Within BLYP, Co2FeNi6 in C2/m is found to have a net magnetic moment μ of 1.09 μB per atom.
Within EV93, MoF5 in C2/m is found to have a largest on-site spin moment of 0.869 Bohr magnetons.